Simulation summary

A surface Ti atom (bonded to H and 8 Si, and to C and Zn of the adsorbate; 0.1 Å above the adsorbate-free surface's top heavy atom; one of 2 alike) beside intact adsorbed ZnEt2 on bare C54-TiSi2(001) (coverage 0.64 per nm²) was studied in PBEsol ΔSCF on r²SCAN+rVV10 geometries (remark: its lab check passed, but had no case like this; the thin slab distorts; the surface is metastable, as it has a lower form; its calibration, in a metal, may not carry over), where its Ti 2p3/2 binding energy (referenced to the Fermi level, calibrated to one measured line) equals 454.03 eV. Within PBEsol ΔSCF on r²SCAN+rVV10 geometries, a surface Ti atom (bonded to 5 N, and to O of the adsorbate; 0.1 Å below the adsorbate-free surface's top heavy atom; one of 4 alike) beside intact adsorbed W(CO)6 on bare TiN (100) substrate (surface coverage 0.86 nm⁻²) (remark: its lab check passed, but had no case like this; its calibration, in a metal, may not carry over) is found to have a Ti 2p3/2 binding energy (referenced to the Fermi level, calibrated to one measured line) of 454.93 eV.